Simulation summary

When Li substituting for Be in wurtzite BeO in No. 186 (μ_tot(q = 0) = 1 μB, μ_tot(q = -1) = 0 μB) is calculated with r2SCAN (remark: this method missed its lab check), the (0/1-) defect level above the top of the valence band is 0.35 eV and the (0/1-) defect level below the bottom of the conduction band is 8.20 eV.

When a vacant Al site complexed with a N interstitial in PtAl in No. 198 is calculated with r2SCAN (remark: not checked against measurements; a lower pair with a displaced host atom isn't counted; only metastable, as the same atoms are lower as a pair), the formation energy above that of the most favorable N site, at the Pt-rich extreme where the formation energy of a native defect falls to zero is 0.53 eV, the formation energy above that of the most favorable N site, at the Al-rich extreme where the formation energy of a native defect falls to zero is 3.60 eV and the formation energy relative to the most stable N site, at the midpoint of the chemical potential range is 1.62 eV.

We ran detailed balance with unit sticking on rev-vdW-DF2 on Al(iPr-amd)(CH3)2 adsorbed on Al/Cu-terminated η2-CuAl(001) (axes b < c < a) (iPr-amd: N,N'-diisopropylacetamidinate) (remark: this method missed its lab check on binding energies) and found that its log10 of the rate constant for desorption in s⁻¹ at 200 °C is 9.1, its log10 of the rate constant for desorption in s⁻¹ at 300 °C is 11.4 and its log10 of the rate constant for desorption in s⁻¹ at 400 °C is 12.9.

We ran r2SCAN on the F-O pair (F off-centre on a vacant Ru site and interstitial O) in Ru in No. 194 (pair at 3.36 Å in a cell of 96 lattice sites, no bridging host atoms, 3 Ru in the first shell of F, 4 in that of O) (remark: not checked against measurements; may include binding to the vacancy beside F; the interaction reaches far, so further shells and periodic images may matter) and found that its binding energy (positive for attraction) is 0.428 eV.

When Te on O's site in alpha-quartz SiO2 in P3221 (charge +1, spin 1/2, about C1 symmetry, nucleus: Te with 2 Si at 2.45 to 2.47 Å, part of the defect and with the most spin) is calculated with DD-PBE0 on HSE06 geometries, the ∫(ρ↑ − ρ↓) dV over the atom's Voronoi cell is 0.792 electrons.

When N substituting for Se complexed with In substituting for Zn in sphalerite ZnSe (charge 0, C3v symmetry, local vibrational mode: the highest of 2, mainly a stretch of In-N) is calculated with r2SCAN, the ν_harm(¹⁵N) − ν_harm(¹⁴N) for isotopic substitution of the defect N is -17.3 cm^-1.

We ran rev-vdW-DF2 on S at the Mo(110)/bilayer graphene coincidence interface (solute coverage of one atom per 1.12 nm², surface unit cells matched 16:22, relative rotation 6.2°, -0.1% and -2.6% strain on graphene) (remark: the same calculation in r2SCAN missed its lab check; an idealized interface, with no sites tried inside the graphene) and found that its per-solute change in Griffith work of fracture with the solute retained on the graphene surface (Rice-Wang theory, negative if embrittling) is 3.54 eV.

We ran ωB97M-V/SMD//B3LYP-D4 on the aqueous cleavage of the Si-Si bond of SiF3-SiH2BH3⁻ (a cluster model of boron-doped silicon) by OH⁻ (3 further explicit waters, etchant at 1 mol/L, associative path) (remark: this method missed its lab check; no saddle was found, so a constrained structure stands in for it; continuum solvation is poor at so high a charge) and found that its E_el(TS1) − E_el(separated reactants) for Si–O bond formation with H transfer is -25.9 kJ mol⁻¹.

We ran HSE06 ΔSCF on r2SCAN+rVV10 geometries on a Cl atom (in ClH2Si; bonded to Si; accepting an H bond from O) of the adsorbed product of the step O-H* + SiH2Cl2 → O-SiH2Cl* + HCl on OH/H-terminated Ge(100)-(2×1) (one of each per dimer, all OH on the same side of the dimer row) (θ = 0.78 nm⁻²) (remark: not checked against measurements; the product may have lower forms) and found that its E_B(Cl 2p3/2) − E_B(Cl 2p3/2, Cl bonded to Si in SiH2Cl2 gas) is -1.86 eV.

When an In atom (bonded to 5 O; 3.95 Å from the defect) at an O vacancy holding one H (charge -1; as H on metal; the missing O was bonded to 2 In and 1 Zn; nearest metals In at 1.5 Å, In at 1.8 Å, Zn at 2.1 Å, Ga at 3.3 Å and Zn at 3.5 Å) in amorphous InGaZnO4 of low density (5.24 g/cm³) is calculated with r2SCAN (remark: not checked against measurements; a learned potential made the glass; it may ionize in a larger cell; metals trap two of the electrons, and in HSE06 such forms are almost never as stable as charge +1; without the cell's charged background, about 0.2 eV higher per unit of positive charge; with the core hole its sign may differ), the In 1s binding energy shift in the initial-state approximation, relative to the In mean in the pristine film is 0.03 eV and the initial-state chemical shift of the In 1s XPS binding energy from the same atom's defect-free value is 0.06 eV.

We ran r2SCAN + T-matrix and Boltzmann transport on Ce substituting for Ga in monoclinic Ga2O3 (octahedral Ga position, defect charge +1, N_defect = 1 x 10^20 cm^-3, carrier scattering of phonons omitted) (remark: this method missed its lab check on dopants that give free carriers; the defect's scattering is probably a little low; the longest shear waves are probably too slow) and found that its average rate of phonon scattering by defects at 1 THz is 1.2 ns⁻¹.

We ran binary-encounter-Bethe (BEB) theory on G0W0 levels//ωB97X-D3(BJ) on gaseous SiMe(vinyl) (name: methyl(vinyl)silicon) (remark: not checked against measurements) and found that its E(σ_max) for electron-impact ionization is 64 eV.

We ran HSE06 on Si substituting for Y complexed with N substituting for O in C-type Y2O3 (charge +3, spin 1/2, on the Y site with 6 O at a mean 2.28 Å, about C1 symmetry, nucleus: N with 1 O at 1.38 Å, 1 Si at 1.81 Å and 1 Y at 2.48 Å, part of the defect and with the most spin) and found that its ¹⁴N A-tensor eigenvalue of smallest magnitude is -4.99 MHz, its nitrogen-14 hyperfine interaction tensor eigenvalue with the middle absolute value is -6.88 MHz, its largest-magnitude principal component of the nitrogen-14 hyperfine interaction is 110 MHz and its core spin-polarisation contribution to the ¹⁴N Fermi contact term is -38.5 MHz.

We ran HSE06 on V_O + 2 H near the a-HfO2/a-SiO2 interface (a-SiO2 side of interface 1, d = 1.5 Å) (remark: one site in one model; includes a wider rearrangement of the stack; this method missed its lab check) and found that its ε(+2/0) − E_VBM, a-HfO2 is 3.22 eV.

When the gas-phase dissociative ionization e⁻ + SnCl(NMe2) → SnCl + NMe2⁺ (rearranged) + 2 e⁻ is calculated with B2GP-PLYP-D3(BJ)//ωB97X-D3(BJ) (remark: not checked against measurements), the thermodynamic energy threshold E_thr at 0 K is 8.60 eV.

When the reaction Zn* + 2 Cl* + 2 H2O(g) → Zn vacancy + Zn(OH)2(g) + 2 HCl(g) at a top Zn atom (originally bonded to 4 Cl) on δ-ZnCl2(100) surface (surface unit cell of 1.82 nm²) is calculated with ωB97M-V//r2SCAN+rVV10 (remark: r2SCAN+rVV10 missed its lab check on which materials etch), the overall ΔE per removed atom is 4.51 eV.

We ran HSE06 on an Ag interstitial in Ge4Se3S in No. 2 (ordered alloy) (remark: a lower state may be missing; less sure for a partly filled d or f shell; this method missed its lab check) and found that its (1+/1-) defect level above the top of the valence band is 1.02 eV and its (1+/1-) defect level below the bottom of the conduction band is 0.44 eV.

We ran ωB97X-D3(BJ) on the gas-phase proton-transfer reaction Ga(C2H5)2(CH3O) + CH3OH → Ga(C2H5)(CH3O)2 + C2H6 and found that its change in entropy from reactants to products at 298 K and 1 bar is -11.5 J/(mol K) and its change in zero-point energy on reaction is 1.7 kJ mol⁻¹.

When Ni on Zr's site in monoclinic ZrO2 in P21/c (charge 0, spin 1, about C1 symmetry, nucleus: O with 3 Zr at 2.03 to 2.18 Å, 4.52 Å from the atom with the most spin) is calculated with PBEsol on HSE06 geometries (remark: a lower, rearranged state exists; not a gapped ground state in this method), the Fermi contact hyperfine coupling a_iso of ¹⁷O is -1.56 MHz, the anisotropic ¹⁷O hyperfine coupling constant b (A∥ = a + 2b) is -3.75 MHz, the eQV_zz/h at the ¹⁷O nucleus is -1.08 MHz and the ∫(ρ↑ − ρ↓) dV over the atom's Voronoi cell is 0.047 electrons.

We ran dielectric-dependent range-separated hybrid r2SCAN on Rh substituting for Pt in free-standing monolayer 1T-PtSe2 (remark: a charge is only barely stable; such values missed their lab check) and found that its (1+/0) defect level above the top of the valence band is 0.15 eV, its (1+/0) defect level below the bottom of the conduction band is 2.33 eV and its CTL (+1/0) w.r.t. vacuum is -6.30 eV.

When the removal of one surface atom as CF(g) on diamond(111), with one H on each top C atom, after replacing 1.1 H per nm² by F (surface unit cell of 0.88 nm²) is calculated with rev-vdW-DF2//r2SCAN+rVV10 (remark: not checked against measurements; an upper bound), the E_rem, lowest value among the sites found, any ligands sourced from the surface is 9.85 eV.

We ran HSE06 on a near-interface dangling-bond defect on a C atom bonded to three Si atoms, in SiO2 on the polar (0001)/(000-1) surfaces of 4H-SiC (0.8 Å into the 4H-SiC from interface 2, the C face, (000-1), of 4H-SiC against SiO2, total charge -1, reaction: C-H → bare C + H in a nearby bond) (remark: one path at one site in one model; the bonds that change differ from those named; this method missed its lab check) and found that its energy of the initial state relative to the neutral passivated site alone and an electron at the conduction edge of 4H-SiC is 0.30 eV, its energy of the transition state relative to the neutral passivated site alone and an electron at the conduction edge of 4H-SiC is 3.24 eV and its energy of the final state relative to the neutral passivated site alone and an electron at the conduction edge of 4H-SiC is 1.01 eV.

We ran LAK on r2SCAN geometries on an O atom (neighbours Ga at 1.99 Å (which has 4 O), Zn at 2.09 Å (4 O), In at 2.17 Å (5 O), Ga at 2.24 Å (6 O), In at 2.58 Å (5 O); 2.97 Å from the defect) at an O vacancy holding one H (charge 0; as H on metal; the missing O was bonded to 1 In, 1 Ga and 1 Zn; nearest metals In at 1.9 Å, Ga at 1.9 Å, Zn at 2.3 Å, Ga at 3.5 Å and Ga at 3.7 Å) in amorphous InGaZnO_x (In/Ga/Zn molar ratio 1/4/1) (remark: a learned potential made the glass; it may ionize in a larger cell; this form is never the stable one in HSE06) and found that its site-projected s spin magnetisation (PAW sphere) is 0.014 electrons and its l = 1 projected spin population in the atom's PAW augmentation sphere is 0.056 electrons.

We ran r2SCAN + T-matrix and Boltzmann transport on Au substituting for C in 3C-SiC (q = +1, without phonon-carrier scattering) (remark: this method missed its lab check on dopants that give free carriers; the defect's scattering is probably a little low; rough, as its electronic state depends on the k-points) and found that its lattice heat conductivity for 1 × 10¹⁷ defects per cubic centimetre at 300 K is 501 W/(m K), its phonon thermal conductivity at 300 K and a defect density of 1 × 10¹⁸ cm⁻³ is 476 W/(m K), its lattice thermal conductivity (LTC) with 1 × 10^19 defects/cm^3 at T = 300 K is 358 W/(m K) and its phononic thermal conductivity at 300 K with 1 × 10²⁰ defects per cubic centimeter is 143 W/(m K).